Simulation summary

We ran r2SCAN on AlN2Sc in P3m1, No. 156 (under 20 GPa) and found that its static relative permittivity is 39.
When delta′-NTi2 (biaxial ε_∥ = -0.75%, (001) plane) is calculated with PBEsol, the ε_zz (z normal to the (001) plane) is 0.434 %.
When HfMoCN in P3m1 is calculated with SevenNet-l3i5 (machine-learned potential), the formation energy per atom is -0.8 eV atom⁻¹.
We ran LDA on Cd2Hf in P6_3/mmc, No. 194 and found that its density of states within about 0.4 eV of the Fermi energy is 0.961 states/eV per atom.